crystal	symmetry	case	method	remark	result
4H-SiC(000-1), with one H on each top C atom	-	etch step (*Si)3CH + F2(g) → (*Si)2CHF + *SiF (F2 breaking the C-Si back bond), 0.98 nm² cell	r2SCAN+rVV10	on the hexagonally stacked one of this polytype's two terraces; charges from the smooth valence density	total Bader charge of the atoms that came from the gas (after the step, with any gaseous product gone) -1.50 e
otherwise clean AlN(10-10)	-	reaction OH* → O* + H* (decomposition of an adsorbed fragment; the group's H moves to a surface N atom that is three or more bonds from its site, and its O atom bonds to a surface Al atom that is two bonds from its site) at two bonded surface atoms (Al-OH and N-H), slab area 1.23 nm² per cell	r2SCAN+rVV10	its k-points omit Γ, so the gap may be too wide	computed electronic gap of the thin slab model with its surface states prior to the reaction step 3.44 eV; computed post-reaction bandgap of the thin slab with surface states included and the products still adsorbed 3.03 eV
Hf<sub>0.5</sub>Zr<sub>0.5</sub>O<sub>2</sub>:Sc,W (12.5 and 6.25 cat%, respectively) in the monoclinic P21/c phase	-	zero external stress, random alloy modelled by one Hf<sub>13</sub>Zr<sub>13</sub>Sc<sub>4</sub>W<sub>2</sub>O<sub>64</sub> SQS	DFT-LDA	not checked against measurements	energy referenced to the polar Pca21 structure -54.2 meV per formula unit
RhAl	Pm-3m	Cr migration by the vacancy mechanism, on Al's site, paired with a vacancy of Al	PBEsol on r2SCAN geometries	not checked against measurements	E<sub>b</sub>(solute–vacancy), with E<sub>b</sub> > 0 for attraction -0.04 eV
RuCl4 on B/Ru(0001) at an B precoverage of 23.6 atoms/nm²	-	slab cell with a surface area of 1.02 nm²	r2SCAN+rVV10//rev-vdW-DF2	the same calculation in rev-vdW-DF2 missed its lab check on clean surfaces; the surface itself rearranges; a bond is so stretched that an adsorbate may be little more than its pieces; an adsorbed state may be short-lived; the layer has a lower arrangement that the search missed; the search may have missed a lower arrangement of the layer; may be bound too weakly, as this method favours another spin	surface binding energy of the adsorbate, E<sub>b</sub> (negative if bound) -4.77 eV
monoclinic HfO<sub>2</sub>	-	(S<sub>O</sub>–H<sub>i</sub>) defect complex, on O bonded to 3 Hf at 2.08 Å on average, magnetization 1 μB per cell at charge +2 and 0 μB per cell at charge +1	r2SCAN + one-dimensional multiphonon theory with HSE06 coupling	it has rearranged away from the named sites; one charge is never the lowest (negative U); from an extrapolated curve; other routes probably dominate; such values missed their lab check badly, and real capture can be far faster	direct MPE electron capture cross section at 300 K (initial charge +2) 1.4e-24 cm²
H<sub>3</sub>O⁺-promoted hydrolysis of the Si–H bond of Si(OH)<sub>3</sub>-H in aqueous acid	-	plus 3 explicit H2O, etchant conc. 1 M, proceeding associatively	r2SCAN-D4/SMD//B3LYP-D4	this method missed its lab check; the change with temperature is unreliable; probably too high, as the hydronium must stay beside the bond	per-bond log10 TST rate (rate in s⁻¹) for 1 M etchant at T = 80 °C -3.4; per-bond log10 TST rate (rate in s⁻¹) for 1 M etchant at T = 160 °C -2.2
SiHCl3 adsorbed on Si-terminated PtSi(011) (axes b < a < c) precovered with 3.8 PF3 per nm²	-	cell cross-section 1.58 nm^2	rev-vdW-DF2	this method missed its lab check on clean surfaces; the layer has a lower arrangement that the search missed	surface binding energy of the adsorbate, E<sub>b</sub> (negative if bound) -0.45 eV; change in E<sub>ads</sub> with respect to the pristine surface (positive = less strongly bound) -0.08 eV
rhombohedral Bi2Se3	R-3m	interstitial Pt	DD-RSH-CAM	a lower state may be missing; a further charge may be stable; a charge may not be stable; this method missed its lab check	upper limit of the stable charge-state range 4 e
clean Al(111)	-	ordered monolayer of the phosphonic acid C4H11O3P (R-PO(OH)2 → RPO3H* + ½ H2, R = butyl), grafting density 4.15 molecules/nm², 2 per simulation cell	BEEF-vdW on rev-vdW-DF2 geometries	this kind of calculation missed its lab check; such changes were mostly too negative; a thicker slab binds a little more weakly	work function shift ΔΦ on coating -1.69 eV
antiferroelectric orthorhombic (Pbca) HfO<sub>2</sub> doped with carbon at 3.12% of the anion sites and compensated by vacancies at 3.12% of the oxygen sites	-	variable-cell relaxation to zero stress, Hf<sub>32</sub>C<sub>2</sub>O<sub>60</sub> supercell	DFT-LDA	not checked against measurements	computed energy band gap (counting any defect levels) 2.3 eV
amorphous form of In<sub>2</sub>O<sub>3</sub>	-	O atom (neighbours In at 2.15 Å (which has 5 O), In at 2.16 Å (6 O), In at 2.18 Å (6 O), In at 2.42 Å (5 O); 2.75 Å from the defect) at an O vacancy (charge 0; the missing O was bonded to 4 In; nearest metals In at 1.8 Å, In at 1.9 Å, In at 2.2 Å, In at 2.9 Å and In at 3.5 Å), 1 eV line broadening, absolute energy scale set by the measured peak of ZnO	r2SCAN with a full core hole	not checked against measurements; a learned potential made the glass; it may ionize in a larger cell	σ<sub>peak</sub> (O K-edge absorption, 1st of 3 peaks) 0.99 Mb; oxygen K-edge photoabsorption cross section at peak 2 of 3 0.85 Mb; O K-edge absorption cross section at the 3rd of 3 peaks 0.34 Mb
H-covered Al0.25Ga0.75N(0001)	-	band of the Ga-H stretch of GaH bonded to three N (2 modes per cell) at the reacting site before the step H* + H* → H2(g) (at two neighbouring top atoms (Ga-H and Ga-H); with H on three top atoms in four), supercell cross-section 1.0 nm²	r2SCAN+rVV10	-	harmonic band position averaged over modes with intensities as weights 2011 cm^-1; anharmonic wavenumber ν̃_anh (Morse approximation) 1941 cm^-1; ω<sub>harm</sub> (D in place of H) 1431 cm^-1
gas-phase Ta(N(CH<sub>3</sub>)<sub>2</sub>)5·CH<sub>3</sub> complex preceding the abstraction that gives Ta(CH<sub>3</sub>NCH<sub>2</sub>)(N(CH<sub>3</sub>)<sub>2</sub>)4 and CH<sub>4</sub>	-	spin doublet	ωB97M-V//ωB97X-D3(BJ)	not checked against measurements	enthalpy change from the free reactants at 298 K -6.8 kJ mol⁻¹
exit-channel complex of the gas-phase RhF<sub>6</sub> + In(CH<sub>3</sub>)<sub>3</sub> → Rh(CH<sub>3</sub>)F<sub>5</sub> + In(CH<sub>3</sub>)<sub>2</sub>F ligand exchange	-	S = 3/2	r2SCAN-D4//ωB97X-D3(BJ)	not checked against measurements	enthalpy change from the free reactants at 298 K -402.0 kJ mol⁻¹
am-Al<sub>2</sub>O<sub>3</sub> with a surface F concentration of 7.2 at./nm²	-	surface Al atom (bonded to 2 F and O, and to Cl of the adsorbate; 0.2 Å above the adsorbate-free surface's top heavy atom) beside reacted SiHCl3 (split into Cl2HSi (on O) and Cl (on Al)), coverage = 0.90/nm2	PBEsol ΔSCF on r2SCAN+rVV10 geometries	its lab check passed, but had no case like this; one small patch, and a learned potential made the glass; the surface is metastable, as it has a lower form; its calibration, in a metal, may not carry over; other products may be lower	binding energy E<sub>b</sub> of the aluminum 2p3/2 level with respect to the vacuum level of the surface without adsorbates (calibrated to one measured line) 80.60 eV
the aqueous cleavage of the Si-N bond of Si(NH2)2F-NHSiH3 (a cluster model of silicon nitride) by H3PO4	-	6 further explicit waters, etchant at 1 mol/L, associative path	LC-ωPBE-D3(BJ)/SMD//B3LYP-D4	this method missed its lab check; in ωB97M-V/SMD it lies below a neighboring minimum, so is no barrier from that side	Gibbs free energy of TS5 (H transfer) relative to the separated reactants at 25 °C -75.5 kJ mol⁻¹
zinc-blende GaP	F-43m	Te on P's site next to interstitial H, charge 0, C3v symmetry, local vibrational mode: the 2nd highest of 2, a bend or wag of H across its bond to Ga, 2-fold degenerate	HSE06 at r2SCAN's lattice	the cell may be too small	ω<sub>harm</sub> (64-site cell, 1 k-point) 853 cm^-1
a-In-Zn-O (cation ratio In:Zn = 1:2)	-	Zn atom (bonded to 5 O at 1.99 to 2.18 Å), no defects, quench #5	HSE06 on r2SCAN geometries	such values missed their lab check; a learned potential made the glass	C_Q(⁶⁷Zn) 14.6 MHz
amorphous In-Ga-Zn oxide (In:Ga:Zn = 10:1:1)	-	In atom (neighbours O at 2.07, 2.09, 2.13, 2.16 and 2.17 Å; nearest metal Zn at 3.21 Å; 2.67 Å from the defect) at interstitial H (charge +1; as a hydroxyl; nearest metals In at 2.7 Å, In at 2.7 Å, In at 2.9 Å, Zn at 3.1 Å and In at 3.1 Å)	r2SCAN meta-GGA	not checked against measurements; a learned potential made the glass; without the cell's charged background, about 0.2 eV higher per unit of positive charge; with the core hole its sign may differ	initial-state In 1s core-level binding energy shift relative to the In average in the defect-free film 0.05 eV; In 1s binding energy shift without final-state effects, relative to the same atom in the absence of the defect 0.27 eV
initial intermediate of acidic (H<sub>3</sub>O⁺) hydrolysis of the Si-N bond in the silicon nitride cluster Si(NH<sub>2</sub>)<sub>3</sub>-NH<sub>2</sub> in water	-	4 further explicit waters, etchant at 1 mol/L, associative path; at this point: adduct	ωB97M-V/SMD//B3LYP-D4	a structure keeps a stray imaginary mode	Si–N(leaving group) Wiberg bond index 0.83; charge of the central Si in Knizia's intrinsic atomic orbital scheme 1.72 e; partial charge on the leaving nitrogen from intrinsic atomic orbital analysis -1.04 e; Wiberg bond order (WBO) of the new silicon–oxygen bond 0.42
near-interface O vacancy in HfO<sub>2</sub>/GaN(0001)	-	amorphous HfO<sub>2</sub> on GaN(0001) (Ga face), interface no. 1, 0.8 Å from the interface into the HfO<sub>2</sub>, nearest neighbours 1 Ga + 2 Hf	HSE06 hybrid DFT	one site in one model; shallow levels aren't counted; includes a wider rearrangement of the stack; a lower structure may be missing	equilibrium charge state with E<sub>F</sub> = E<sub>VBM</sub> of GaN 2 e; equilibrium charge state with E<sub>F</sub> at the conduction band edge of GaN 0.00 e
first transition state in the aqueous oxidation of the Si-Si bond of SiF2-Si on an edge of a ten-atom cage cut from silicon and capped with H, as on a (100) face (a cluster model of silicon) by H2O2 with NH3	-	3 further explicit waters, etchant at 1 mol/L, its parts already together, multistep oxidation; at this point: Si-O forms and 2 H transfers	B3LYP-D4/C-PCM	-	Si–Si_LG distance (LG: leaving group) 2.352 Å; imaginary frequency magnitude 818 cm^-1; incipient Si–O bond length 1.984 Å; angle between the forming bond and the leaving-group bond 90 degrees
rearranged form of α-cristobalite SiO2(101) with NH2, after adsorbing 4.9 HF per nm²	-	reaction HF(g) → HF(surface, split or whole), 1.63 nm² cell	rev-vdW-DF2//r2SCAN+rVV10	not checked against measurements; the surface is metastable, as it has a lower form	coverage-averaged reaction energy, 0 → this coverage -1.14 eV; interval-averaged reaction energy (coverage from 3.7/nm² to the current coverage) -1.20 eV
TaN	P-62m, #189	lanthanum diffusion via vacancies, substitutional on the Ta site, paired with V_Ta	PBEsol on r2SCAN geometries	the same calculation in r2SCAN missed its lab check; may not be converged with the cell's size; a structure wasn't relaxed in its final electronic state	activation energy of diffusion at a fixed vacancy concentration 4.89 eV
W<sub>2</sub>C	P-31m, #162	point defect Sb<sub>W</sub>, element-rich limits at μ<sub>i</sub> = μ<sub>i</sub>(pure element) or where a vacancy formation energy reaches zero, other compounds neglected	optB86b-vdW on r2SCAN geometries	not checked against measurements	solution energy of Sb under W-rich conditions, relative to bulk Sb 4.37 eV; solution energy of Sb under C-rich conditions, relative to bulk Sb 4.29 eV
interstitial O near the interface of amorphous Al2O3 on amorphous In3GaZn2O8	-	6.2 Å into the amorphous In3GaZn2O8 from interface 2, bonded to 1 In + 2 O at charge +2, bonded to 2 In + 1 Zn at charge -2	HISS	one site in one model; a metastable level in HSE06; the defect moves or rebonds away from this site; not converged with the cell's size; its depth differs with its charge; the same calculation in HSE06 missed its lab check	defect level (-1/-2) above E<sub>V</sub> of a-In<sub>3</sub>GaZn<sub>2</sub>O<sub>8</sub> 1.94 eV
clean ZnO(10-10) (wurtzite)	-	reaction Sn(NMe2)4 → Sn(NMe2)3* + NMe2* (dissociative adsorption), periodic surface cell, 1.34 nm²	r2SCAN+rVV10	-	ZPE contribution to the adsorption energy of the precursor state before reaction 0.04 eV
NiSi	Pnma, #62	free-standing (010) slab, 3 nm thick,, 18 atomic planes, ordered array of 3.5 N adatoms per nm² on the upper surface, at 300 K, current flow in the [001] direction	PBEsol on rescaled r2SCAN geometries	not checked against measurements	width-normalized ballistic conductance at ΔE<sub>F</sub> = -0.2 eV 13.1 G₀/nm; width-normalized ballistic conductance at ΔE<sub>F</sub> = -0.1 eV 13.7 G₀/nm; width-normalized ballistic conductance at ΔE<sub>F</sub> = +0.1 eV 14.0 G₀/nm; width-normalized ballistic conductance at ΔE<sub>F</sub> = +0.2 eV 14.7 G₀/nm
an extra Mo atom in amorphous GeS2	-	charge 0, mean over cells' lowest sites	r2SCAN meta-GGA	not checked against measurements; a learned potential made the glass; the guest binds to a flaw of the glass in some cells	insertion energy relative to bulk Mo -0.46 eV; solution energy relative to an isolated Mo atom -6.07 eV
otherwise H-terminated Si(110)	-	band of the bend of SiH bonded to three Si (the lower in wavenumber of 2 such; 2 modes per cell) at the reacting site after the step Ge2H6(g) → GeH3* + GeH3* (at two bonded surface atoms (bare Si and bare Ge)), supercell cross-section 1.3 nm²	r2SCAN+rVV10	not checked against measurements; the product may have lower forms	surface-normal component of the infrared intensity per cell 1.1 km/mol
clean Ni(111)	-	ordered monolayer of the phosphonic acid C8H19O3P (R-PO(OH)2 → RPO3H* + ½ H2, R = octyl), grafting density 3.85 molecules/nm², 1 per simulation cell	rev-vdW-DF2	this kind of calculation missed its lab check; such tilts were far too large	tilt angle of the tails relative to the surface normal 48 degrees